First-principles data

compound  space group  method  result
Pb₃MgSe₂Te₂  R3m, rhombohedral  HSE06 hybrid DFT  density 7.395 g cm⁻³; avg. NN distance rNN 3.031 Å; unit-cell parameter a 4.363 Å; c 43.28 Å; average distance from the Mg site to its 6 nearest neighbors 2.942 Å
MgSc₂O₄  Cmce, orthorhombic  HSE06 hybrid DFT  density 3.672 g cm⁻³; avg. NN distance rNN 1.979 Å; unit-cell parameter a 5.517 Å; b-axis lattice constant 11.06 Å; c 5.281 Å; average distance from the Sc site to its 8 nearest neighbors 2.514 Å